- CH$_3$F on the bare iridium (111) surface, coverage 0.98 per nm², intact: r²SCAN+rVV10 shortest bond from adsorbate F to surface Ir 2.58 Å, largest change in C-F bond length on adsorption 0.021 Å, largest change in C-H bond length on adsorption -0.002 Å